Formula	Case	Method	Remark	Result
wurtzite AlN with Mg on 25% of the cation sites and Zr on 25% of the cation sites, with the dopants confined to every second basal plane	stress-free, Al24Mg12Zr12N48 cell, single domain	LDA	not checked against measurements	elastic stiffness constant C11 265 GPa; elastic stiffness constant C12 125 GPa; elastic stiffness constant C13 122 GPa; elastic stiffness constant C33 179 GPa; elastic stiffness constant C44 70 GPa
polar orthorhombic (Pca21) HfO2 with Mg on 3.12% of the cation sites, compensating vacancies on 1.56% of the O sites and uncompensated vacancies on 3.12% of the O sites	stress-free, one quasi-random Hf31MgO61 cell, single domain, axis 1 the long one and 3 along the polarization as counted from fluorite	r2SCAN	not checked against measurements	elastic stiffness constant C11 357 GPa; elastic stiffness constant C22 387 GPa; elastic stiffness constant C33 385 GPa; elastic stiffness constant C23 128 GPa; elastic stiffness constant C13 106 GPa; elastic stiffness constant C12 138 GPa
Ti-alloyed polar Pca2₁ Hf0.25Zr0.75O2 with Ti on 3.12% of cation sites	cell and ions relaxed to zero stress, single Zr24Hf7TiO64 SQS cell, single-domain state, 1 along the long axis, 3 along P measured from the fluorite phase	r²SCAN+rVV10	not checked against measurements	elastic stiffness constant C11 361 GPa; elastic stiffness constant C22 388 GPa; elastic stiffness constant C33 377 GPa; elastic stiffness constant C23 122 GPa; elastic stiffness constant C13 101 GPa; elastic stiffness constant C12 136 GPa
polar orthorhombic (Pca21) Hf0.5Zr0.5O2 with Sr on 6.25% of the cation sites and W on 6.25% of the cation sites	cell and ions relaxed to zero stress, single Hf14Zr14Sr2W2O64 SQS cell, single-domain state, 1 along the long axis, 3 along P measured from the fluorite phase	LDA	not checked against measurements	elastic stiffness constant C11 367 GPa; elastic stiffness constant C22 378 GPa; elastic stiffness constant C33 358 GPa; elastic stiffness constant C23 133 GPa; elastic stiffness constant C13 125 GPa; elastic stiffness constant C12 153 GPa
polar orthorhombic (Pca21) ZrO2 with Y on 3.12% of the cation sites, Gd on 3.12% of the cation sites and compensating vacancies on 1.56% of the O sites	stress-free, one quasi-random Zr30YGdO63 cell, single domain, axis 1 the long one and 3 along the polarization as counted from fluorite	HSE06	not checked against measurements	elastic stiffness constant C11 333 GPa; elastic stiffness constant C22 385 GPa; elastic stiffness constant C33 384 GPa; elastic stiffness constant C23 127 GPa; elastic stiffness constant C13 100 GPa; elastic stiffness constant C12 131 GPa